DFT results

r2SCAN+rVV10 predicts that the reaction NH3(g) + CH3* → NH2* + CH4(g) (exchange with a surface group; the molecule's H atom bonds to the surface group's C atom, and the rest of the molecule stays on the surface) at a surface Ga atom on otherwise adsorbate-free GaN(10-10) slab with an applied in-plane strain of −3.0% (H bonded to a neighbouring N, A = 1.24 nm² per cell) has a net Bader charge of the reacting Ga atom at the saddle point of 1.68 e, a net Bader charge of the reacting C atom at the saddle point of -0.40 e, a net Bader charge of the reacting N atom at the saddle point of -1.28 e and a net Bader charge of the reacting H atom at the saddle point of 0.32 e.